Co2FeMn3Ni6 [Pmm2], -2% biaxial strain in the (001) plane by PET-OMat-S (machine-learned potential) -> elastic strain energy 9.677 meV/atom, mean biaxial stress (tension positive) -6.956 GPa
Ag6Au2Ti [C2/m] by r²SCAN -> ΔEf -0.06 eV per atom
MnP2SrV [I-4m2] by r²SCAN (remark: doubtful) -> DOS within ~0.2 eV of EF 0.308 states/eV per atom, spin polarization around the Fermi energy -83.37 %, maximum site-projected spin moment 3.591 μB, local orbital moment on the most magnetic species 0.017 μB
FeNi8Pt2 [C2/m] by PBEsol -> DOS within ~0.4 eV of EF 1.229 states/eV per atom, spin polarization around the Fermi energy -47.24 %, maximum site-projected spin moment 2.859 μB